Compound, Space group, Theory, Shear modulus μ [GPa], Young modulus [GPa]
Tb₂GeSiH₂, No. 38, DFT (PBEsol), 64, 156